Formula	System	Theory	Remark	Result
gaseous IrH2F2⁺	triplet, rearranged, cation of: difluorodihydridoiridium	ωB97M-V//ωB97X-D3(BJ)	the singlet is spin-contaminated, so the true gap is probably about twice this	singlet–triplet electronic energy gap (E_S − E_T) 0.29 eV
neutral Se atom interacting with a neutral Pt atom in vacuum	pair energy minus the sum of the isolated-atom energies, lowest state found	scalar-relativistic Hartree-Fock	not checked against measurements	interatomic potential at 0.35 Å 9080.8 eV; interatomic potential at 0.4 Å 6239.0 eV; interatomic potential at 0.45 Å 4405.7 eV; interatomic potential at 0.5 Å 3144.0 eV; interatomic potential at 0.6 Å 1646.9 eV; interatomic potential at 0.7 Å 929.6 eV
transition state for the abstraction channel leading to NbF4 + CH3F in the gas-phase reaction of NbF5 with CH3	doublet pathway	ωB97X-D3(BJ)	-	imaginary frequency magnitude 1073 cm⁻¹; niobium–carbon interatomic distance for the additional bond joining the reactants 3.48 Å; bond order (Mayer) of the additional Nb···C bonding interaction between the reactants 0.31; Hirshfeld partial charge summed over the first reactant's atoms -0.21 e; integrated spin density on the atoms of reactant 1 0.53
TiO2 glass	reaction Ti-O + HF → Ti-F + H-O of one molecule with one Ti-O bond, for one 1.88 Å Ti–O bond chosen for its low-energy transition state, attacked Ti coordinated by 6 O, leaving O by 3 Ti, Ti–O–Ti angles 94° and 131° to that bond	r²SCAN+rVV10	a learned potential made the glass	calculated E_LUMO − E_HOMO at Γ for the starting cell without the molecule 3.00 eV; calculated HOMO–LUMO gap of the reactant-complex cell at Γ 3.01 eV
free-standing 2H-WS2 monolayer with an adsorbed B atom	-	rev-vdW-DF2	the same atoms are lower as another defect; not checked against measurements	binding energy of the free neutral atom to the sheet (positive if bound) 2.08 eV
an isolated pair of neutral N and Cs atoms	lowest electronic state found, relative to the separate atoms	scalar-relativistic CCSD(T)	not checked against measurements	interatomic potential at 0.5 Å 790.5 eV; interatomic potential at 0.6 Å 454.4 eV; interatomic potential at 0.7 Å 278.1 eV; interatomic potential at 0.8 Å 176.9 eV; interatomic potential at 0.9 Å 112.7 eV; interatomic potential at 1 Å 70.18 eV
F on O's site in amorphous In-Ga-Zn oxide (In:Ga:Zn = 3:2:1)	charge +1, as a fluoride ion, with F bonded to Ga at 1.94 Å, Ga at 1.99 Å	DFT (r2SCAN)	a learned potential made the glass	highest harmonic frequency from a partial Hessian of the defect atoms only 388 cm⁻¹; AIM charge q(F) of that atom -0.79 e
(101) surface of α-cristobalite SiO2 with a single-silanol density of 4.9 nm⁻²	Cl atom (bonded to Ta; Cl-Ta 2.35 Å; one of 4 alike) of intact adsorbed TaCl5, θ = 0.61 nm⁻²	r²SCAN+rVV10	-	vertical position with respect to the top non-H surface atom prior to adsorption 2.0 Å
pristine Cu(111) compared to a-SiO2 with a surface OH density of 4.1 per nm²	initial uptake of MoCl5 after the inhibitor 3-hexyne (100 Pa; a full layer wherever it stays), precursor partial pressure 10 Pa	transition-state theory on rev-vdW-DF2//r²SCAN+rVV10 (no better than guessing on published processes)	this method missed its lab check on sticking probabilities; first steps on ideal surfaces, not a film's selectivity; one patch of a glass that a learned potential made; the limits are for a further step that takes 1 s or no time; the slab has a lower form; this approach missed its lab check on selectivity; uptake on Cu(111) is rough; uptake on SiO2 may be too low	minimum log10 ratio of the uptake rate on Cu(111) to that on SiO2 at 250 °C 0.1; upper limit of log10 of the uptake rate on Cu(111) over that on SiO2 at 250 °C 2.0
amorphous Si2N2O substrate exposing 1.7 NH2, 3.4 OH and 3.4 NH sites per square nanometer	reaction O-H* + GeCl4 → O-GeCl3* + HCl, at a gas pressure of 10 Pa, in a 1.18 nm² simulation cell	transition-state theory on ωB97M-V//r²SCAN+rVV10	r2SCAN+rVV10 missed its lab check on sticking probabilities; includes a surface proton's move; its edge-sharing tetrahedra may be unusually reactive; one patch of a glass that a learned potential made; the slab has a lower form; with estimated vibrations	log10 of the first-order rate constant for reaction of the adsorbed species, in s⁻¹, at 250 °C 5.3
neutral Cr atom interacting with a neutral Pt atom in vacuum	pair energy minus the sum of the isolated-atom energies, lowest state found	scalar-relativistic CCSD(T)	not checked against measurements; lacks spin-orbit coupling, which matters here	interatomic potential at 1.6 Å 5.062 eV
gaseous TaCl3(OH)⁻	singlet, anion of: trichloro(hydroxo)tantalum	ωB97X-D3(BJ)	-	ZPE correction 0.438 eV; harmonic wavenumber of the lowest-frequency vibration 46 cm⁻¹; harmonic wavenumber of the highest-frequency mode 3950 cm⁻¹
the aqueous reaction H2O2 + [B(OH)4]⁻ → H2O + [B(OH)3(OOH)]⁻	undissociated molecules at 1 mol/L in pure water, no explicit solvent	DLPNO-CCSD(T)/CBS//B3LYP-D4 plus ωB97M-V/SMD solvation	checked against only a few measurements	Gibbs free energy of reaction at 25 °C -14.7 kJ mol⁻¹
the aqueous cleavage of the Ge-Si bond of Ge(OSiH3)(SiH3)2-SiH3 (a cluster model of SiGe under its native oxide) by HF	3 further explicit waters, etchant at 1 mol/L, direct path with no adduct	PBE0-D3(BJ)/SMD//B3LYP-D4	this method missed its lab check	relative Gibbs energy of the pre-reactive complex (25 °C, separated reactants as zero) 26.6 kJ mol⁻¹; ΔG(25 °C) for separated reactants → TS (Ge–Si cleavage with Ge–F formation and 3 H transfers) 154.7 kJ mol⁻¹; ΔG of the product complex vs. separated reactants (25 °C) 25.0 kJ mol⁻¹
4H-SiC	titanium–vacancy complex (Ti_Si–Va_Si), 4H polytype, charge -2, spin 1, on the hexagonal site of Si and the quasi-cubic site of Si, about Cs symmetry, nucleus: Si with 4 C at 1.83 to 1.91 Å, 1.83 Å from the atom with the most spin, mean of 2 alike, the 2nd highest in isotropic coupling's size of 3 such	hybrid DFT (HSE06)	the isotropic part lacks core polarization	Fermi-contact hyperfine coupling a for silicon-29 12.9 MHz; ²⁹Si anisotropic HFCC A_aniso (A∥ = A_iso + 2A_aniso) -0.43 MHz
BCl2 on B/Ru(0001) at an B precoverage of 23.6 atoms/nm²	simulation cell of 1.02 nm² in the surface plane	RPBE//rev-vdW-DF2	the same calculation in rev-vdW-DF2 missed its lab check on clean surfaces; an adsorbed state may be short-lived; the layer has a lower arrangement that the search missed; the search may have missed a lower arrangement of the layer	coverage-induced change in adsorption energy from the clean surface (positive if weaker) 0.04 eV